First-principles data

According to r²SCAN, MgRhTb [P-62m] has a density ρ of 7.72 g/cm³, a decomposition energy (negative if stable) of 9 meV atom⁻¹ and a DOS(E_F) of 0.55 per eV per atom. According to GGA-PBE, AsLaNiO [P4/nmm] has a density ρ of 6.78 g/cm³, a decomposition energy (negative if stable) of -45 meV atom⁻¹, a cohesive energy of 5.65 eV/atom and a DOS(E_F) of 0.41 per eV per atom. According to r²SCAN, Rb2CdSiO4 [C2221] has a density ρ of 4.49 g/cm³, a decomposition energy (negative if stable) of 24 meV atom⁻¹ and a cohesive energy of 4.50 eV/atom. According to r2SCAN+rVV10, PbSnS3 [Pnma] has a density ρ of 5.96 g/cm³, a decomposition energy (negative if stable) of -17 meV atom⁻¹ and a cohesive energy of 3.76 eV/atom. Experiment gives it a density of 5.96 g/cm³ (orthorhombic). At the optB86b-vdW level, Li2O3Se [C2/m] shows a density ρ of 2.84 g/cm³ and a decomposition energy (negative if stable) of 13 meV atom⁻¹. According to r²SCAN, LaPd [Cmcm] has a density ρ of 7.95 g/cm³, a decomposition energy (negative if stable) of -59 meV atom⁻¹, a cohesive energy of 4.86 eV/atom and a DOS(E_F) of 0.71 per eV per atom. At the r2SCAN+rVV10 level, Li2Si2O5 [Ccc2] shows a density ρ of 2.48 g/cm³, a decomposition energy (negative if stable) of 1 meV atom⁻¹ and a cohesive energy of 5.87 eV/atom. When it is measured, the density is 2.454 g/cm³ (orthorhombic). According to r²SCAN, As4CsNaPd4 [Pmc2_1] has a density ρ of 6.23 g/cm³, a decomposition energy (negative if stable) of 34 meV atom⁻¹, a cohesive energy of 3.46 eV/atom and a DOS(E_F) of 0.42 per eV per atom. At the r²SCAN level, InMo2O8Rb [P-3m1] shows a density ρ of 3.83 g/cm³, a decomposition energy (negative if stable) of 7 meV atom⁻¹ and a cohesive energy of 5.23 eV/atom. At the r²SCAN level, HfV2Ru5Ge2 [R-3m] shows a density ρ of 11.01 g/cm³, a decomposition energy (negative if stable) of 22 meV atom⁻¹, a cohesive energy of 5.98 eV/atom and a DOS(E_F) of 0.44 per eV per atom. According to r²SCAN, GeRhZr [Pnma] has a density ρ of 8.84 g/cm³, a decomposition energy (negative if stable) of -94 meV atom⁻¹, a cohesive energy of 6.01 eV/atom and a DOS(E_F) of 0.62 per eV per atom. At the r²SCAN level, Al2MgS4 [I-4] shows a density ρ of 2.21 g/cm³, a decomposition energy (negative if stable) of 6 meV atom⁻¹ and a cohesive energy of 4.35 eV/atom.